Simulation summary

Within harmonic transition-state theory on rev-vdW-DF2, the dissociation of adsorbed H2O into adsorbed OH and H on Br-precovered Mo(321) (7.2 Br atoms per nm²) (A = 1.11 nm²) (remark: this method missed its lab check on clean surfaces' barriers; any barrier to entering the layer is left out) is found to have a log10 of the reaction probability per collision from the gas (300 °C, if the layer doesn't block it) of -0.8.

Within harmonic transition-state theory on RPBE//rev-vdW-DF2, *HCHO → *HCO + *H on C2H5*-precovered Ru(0001), 5.9 C2H5* nm⁻² (A = 1.02 nm²) (remark: any barrier to entering the layer is left out) is found to have a log10 of the reaction probability per collision from the gas (300 °C, if the layer doesn't block it) of -7.5.

the formation of CH2CH2I* and H* from CH3CH2I* on the Ir(111) slab with EtCp preadsorbed at a surface density of 1.9 nm⁻² (A = 1.61 nm²) was studied in harmonic transition-state theory on RPBE//rev-vdW-DF2 (remark: any barrier to entering the layer is left out; further bonds break past the saddle), where its log10 of the reaction probability per collision from the gas (300 °C, if the layer doesn't block it) equals -6.6.

the reaction AlI3* → AlI2* + I* on Al/Sc-terminated Al3Sc(111) precovered with 2.5 (MeCp) per nm² (A = 2.03 nm²) was studied in harmonic transition-state theory on r2SCAN+rVV10//rev-vdW-DF2 (remark: the same calculation in rev-vdW-DF2 missed its lab check on clean surfaces' barriers; the surface itself rearranges; may include a further rebuilding of the surface; may be too fast, as any rise to the separated fragments isn't counted), where its log10 of the reaction probability per collision from the gas (300 °C, if the layer doesn't block it) equals 0.0.

Within harmonic transition-state theory on RPBE//rev-vdW-DF2, the reaction MoBr4* → MoBr3* + Br* on Si-terminated Mo3Si(110) precovered with 5.9 I per nm² (1.35 nm² cell) (remark: any barrier to entering the layer is left out; may be too fast, as any rise to the separated fragments isn't counted) is found to have a log10 of the reaction probability per collision from the gas (300 °C, if the layer doesn't block it) of -20.1.

Within harmonic transition-state theory on rev-vdW-DF2, WOCl4* dissociation to WCl4* + O* over O-precovered (12.1 nm⁻²), Si-terminated tetragonal WSi2(112) (A = 1.24 nm²) (remark: this method missed its lab check on clean surfaces' barriers; the barrier may be far too high, as the path may not begin at the reactant's lowest pose; the surface itself rearranges; the layer rearranges into a higher form than its reference, and a lower one may exist; may include a further rebuilding of the surface; may be too fast, as any rise to the separated fragments isn't counted) is found to have a log10 of the reaction probability per collision from the gas (300 °C, if the layer doesn't block it) of -14.1.

the reaction Rh(acac)(cod)* → Rh(CH3C(O)CHC(CH2)O)(cod)* + H* on Rh(211) precovered with 11.2 H per nm² (1.78 nm² cell, acac: acetylacetonate, cod: 1,5-cyclooctadiene) was studied in harmonic transition-state theory on RPBE//rev-vdW-DF2 (remark: any barrier to entering the layer is left out; may be too fast, as any rise to the separated fragments isn't counted), where its log10 of the reaction probability per collision from the gas (300 °C, if the layer doesn't block it) equals -20.6.

Within harmonic transition-state theory on optB88-vdW//rev-vdW-DF2, the reaction Mo((CH3)3CN)2(N(CH3)2)2* → Mo((CH3)3CN)2(N(CH3)2)* + N(CH3)2* on Si-terminated tetragonal MoSi2(112) precovered with 4.8 Cl per nm² (1.65 nm² cell) (remark: the same calculation in rev-vdW-DF2 missed its lab check on clean surfaces' barriers; the surface itself rearranges; the layer rearranges into a higher form than its reference, and a lower one may exist; any barrier to entering the layer is left out; may be too fast, as any rise to the separated fragments isn't counted) is found to have a log10 of the reaction probability per collision from the gas (300 °C, if the layer doesn't block it) of -6.5.

the reaction Rh(CH2CHCH2)(CO)2* → Rh(CO)2* + CH2CHCH2* on Si-terminated MnP-type RhSi(011) (axes b < a < c) precovered with 7.6 I per nm² (A = 1.58 nm²) was studied in harmonic transition-state theory on optB88-vdW//rev-vdW-DF2 (remark: the same calculation in rev-vdW-DF2 missed its lab check on clean surfaces' barriers; the surface itself rearranges; the layer rearranges into a higher form than its reference, and a lower one may exist; only an estimate, as no saddle converged; may be too fast, as any rise to the separated fragments isn't counted), where its log10 of the reaction probability per collision from the gas (300 °C, if the layer doesn't block it) equals -24.2.

the reaction Cu(Me-amd)* → Cu(CH3NC(CH3)NCH2)* + H* on Al-terminated θ-CuAl2(001) precovered with 16.4 H per nm² (1.46 nm² cell, Me-amd: N,N'-dimethylacetamidinate) was studied in harmonic transition-state theory on optB88-vdW//rev-vdW-DF2 (remark: the same calculation in rev-vdW-DF2 missed its lab check on clean surfaces' barriers; the barrier may be too high, as the path starts above the reactants' lowest state; the surface itself rearranges; the layer rearranges into a higher form than its reference, and a lower one may exist; the search may have missed a lower arrangement of the layer; may include a further rebuilding of the surface; may be too fast, as any rise to the separated fragments isn't counted), where its log10 of the reaction probability per collision from the gas (300 °C, if the layer doesn't block it) equals 0.0.

Within harmonic transition-state theory on RPBE//rev-vdW-DF2, the reaction SiH3Cl* → SiH2Cl* + H* on Ni/Si-terminated NiSi(111) precovered with 7.8 Ni per nm² (1.16 nm² cell) (remark: the saddle is mainly another motion than the bond's breaking) is found to have a log10 of the reaction probability per collision from the gas (300 °C) of 0.0.

Within harmonic transition-state theory on RPBE//rev-vdW-DF2, Si3H8(ads) → SiH3SiH2SiH2(ads) + H(ads) on C54 TiSi2(111) (Si termination, CH3 precoverage 10.3 nm⁻²) (A = 1.36 nm²) (remark: the layer has a lower arrangement that the search missed; the surface itself rearranges; the layer rearranges into a lower form than its reference; may include a further rebuilding of the surface; the barrier may be too low, as DFT didn't follow the whole path) is found to have a log10 of the reaction probability per collision from the gas (300 °C, if the layer doesn't block it) of -25.2.

Si2H6* → 2 SiH3* over Cl-covered, Si-terminated CoSi2(111) at an Cl density of 9.9 nm⁻² (A = 1.12 nm²) was studied in harmonic transition-state theory on rev-vdW-DF2 (remark: this method missed its lab check on clean surfaces' barriers; the layer has a lower arrangement that the search missed; the surface itself rearranges; the layer rearranges into a higher form than its reference, and a lower one may exist; may include a further rebuilding of the surface; no saddle, and the path may rise further), where its log10 of the reaction probability per collision from the gas (300 °C, if the layer doesn't block it) equals -35.7.

the surface reaction SiH4_ad → SiH3_ad + H_ad on Si-terminated TaSi2(10-12) in the presence of 9.2 coadsorbed Cl per nm² (A = 1.53 nm²) was studied in harmonic transition-state theory on rev-vdW-DF2 (remark: this method missed its lab check on clean surfaces' barriers; the layer has a lower arrangement that the search missed; the surface itself rearranges; the layer rearranges into a higher form than its reference, and a lower one may exist; may include a further rebuilding of the surface; the layer is metastable), where its log10 of the reaction probability per collision from the gas (300 °C, if the layer doesn't block it) equals -10.2.